Simulation summary

a lone Mo adatom on 1.5% biaxially compressed Cu(110) was studied in transition-state theory on RPBE with r2SCAN+rVV10's prefactor (remark: not checked against measurements; the adatom is metastable, as it's lower once it enters or rearranges the surface; functionals disagree on its spin; the prefactor is assumed, and may be tenfold off; only a scale, as the barrier is under 3 kT), where its single-path rate of place exchange between adatom and surface atom at 250 °C equals 1.2e+11 s⁻¹ and its single-path rate of place exchange between adatom and surface atom at 400 °C equals 2.2e+11 s⁻¹.